Computed values

| Crystal | System | Functional | Remark | Result |
|---|---|---|---|---|
| BN in the cubic F-43m structure with 6.25% of the B atoms replaced by Mg (5.3×10²¹ cm⁻³) | periodically doped with neutral impurities, r2SCAN cell parameters from before doping, excluding SOC | TASK on r2SCAN geometries | not checked against measurements | VBM position above EF in the charged, jellium-compensated undoped cell with the same hole count 0.516 eV |
| Ge-substituted BP (F-43m, P-site dopant fraction 6.25%, dopant concentration 2.7×10²¹ cm⁻³) | periodically doped with neutral impurities, r2SCAN cell parameters from before doping, excluding SOC | HSE06 on r2SCAN geometries | not checked against measurements | valence band maximum minus Fermi energy for the pristine crystal with an equal number of holes in the rigid-band picture 0.554 eV; density of states at EF with the host bands unperturbed and EF shifted to give the same hole concentration 7.7e+21 per eV per cm³ |
| HfS2 (P-3m1) with N on 1.04% of the S sites (3.1×10²⁰ cm⁻³) | bulk layered crystal, periodic array of neutral dopants, at the undoped r2SCAN+rVV10 lattice, no spin-orbit coupling | TASK on r2SCAN+rVV10 geometries | not checked against measurements | VBM position above EF in the charged, jellium-compensated undoped cell with the same hole count 0.055 eV |
| Zn-substituted SiGe (F-43m, Si-site dopant fraction 6.25%, dopant concentration 1.5×10²¹ cm⁻³) | ordered alloy supercell, periodic charge-neutral doping, pristine r2SCAN lattice constants, SOC not included | LAK on r2SCAN geometries | not checked against measurements | VBM position above EF in the charged, jellium-compensated undoped cell with the same hole count 0.655 eV |